First-principles data

1. hydroxylated α-cristobalite SiO₂(101) with 4.9 single silanols per nm², reaction O-SiMe(OMe)2* + O3 → O-Si(OMe)2(OOOMe)* (oxidant's insertion; following O-H* + SiMe(OMe)3 → O-SiMe(OMe)2* + MeOH; the grafted Si is bonded to one O of the surface), A = 1.63 nm² per surface cell: RPBE//r2SCAN+rVV10 (remark: not checked against measurements; a spin crossing wasn't calculated; one determinant describes ozone poorly; other bonds change too) E_a (relative to the adsorbed state) 1.34 eV, transition-state energy relative to the separated reactants 1.39 eV, reverse barrier (largest rise from a minimum to a saddle) 3.24 eV, energetic span δE, max(E_j − E_i) with state j after state i 1.39 eV
2. amorphous Si3N4 with 4.3 NH2 and 4.3 NH per nm², etch step (*N)3SiF + HF(g) + HF(g) → (*N)2SiF2 + *NH + HF(g) (HF breaking the Si-N back bond, with a second HF as the proton's relay), at the Si that starts bonded to F at 1.61, N at 1.74, N at 1.74 and N at 1.75 Å, whose 1.74 Å bond breaks, 1.16 nm² cell: HSE06-D3(BJ)//r2SCAN+rVV10 (remark: r2SCAN+rVV10 missed its lab check on barriers; a barrierless path may exist; a higher saddle may lie on the way; a lower path may exist; a proton is already shared or passed in the adsorbed state; its edge-sharing tetrahedra may be unusually reactive; one patch of a glass that a learned potential made; one site of one small amorphous model; the surface is metastable, as it has a lower form) forward barrier from the adsorbed state 2.31 eV
3. half-SH, half-H terminated Ge(100)-(2×1) surface (one of each per dimer, every SH on the same side of the row), etch step (*Ge)2(*GeH)Ge(SH) + HF(g) + H2O(g) → (*Ge)2(*GeH)GeF + H2O(g) + H2S(g) (HF replacing SH, with H2O as the proton's relay), the site Ge atom begins bonded to S at 2.26 Å and to Ge at 2.45, 2.46, 2.50 Å, 1.28 nm² lateral cell: ωB97M-V//r2SCAN+rVV10 with a CCSD(T) cluster correction (remark: r2SCAN+rVV10 missed its lab check on barriers) activation energy E_a, referenced to the adsorbed state 1.50 eV, transition-state energy relative to the separated reactants 0.49 eV, backward barrier from the adsorbed product state 0.37 eV, highest overall barrier between any state and a later state, with the desorption step counted 1.50 eV